Calculated properties

HSE06 run on Mo3TaTi2, (110)-oriented film, ≈9 Å thick, Ti → W substitution at the outermost Ti sites finished: N(E) within ~0.2 eV of EF = 0.625 states/eV per atom
LDA run on Ge2Si2TaW (space group P4/mmm) (remark: doubtful: it includes the strain energy of another functional's geometry) finished: E_form = -0.30 eV atom⁻¹
SOGGA run on Al5Mn2V (space group I4/mmm), neutral H_i defect, 32-atom supercell finished: N(E) within ~0.4 eV of EF = 0.544 states/eV per atom, electron spin polarization in an energy window around EF = -25.79 %, net spin magnetic moment per cell = 16.66 Bohr magnetons, maximum site-projected spin moment = 2.299 Bohr magnetons
SCAN+rVV10 run on O8PbZr3 (space group I-42m), neutral v_Zr defect (4-fold site), 24-atom supercell finished: net spin magnetic moment per cell = 4 Bohr magnetons, maximum site-projected spin moment = 0.702 Bohr magnetons
MS0 run on ordered Ba0.8Ca0.2Te (space group R-3m), (11-20) facet, 7.2-Å-thick slab finished: calculated electronic band gap = 1.37 eV
r²SCAN run on Bi3Hf4Sb5 (space group Fmm2) (remark: doubtful) finished: N(E) within ~0.4 eV of EF = 0.336 states/eV per atom
PBEsol run on KCaCl3 (space group Cmcm), neutral Cu interstitial, 30-atom cell, from the pure elements (remark: doubtful) finished: ΔEf = 3.63 eV
r²SCAN run on AuBa2Sr (space group P4/mmm) finished: N(E) within ~0.4 eV of EF = 0.992 states/eV per atom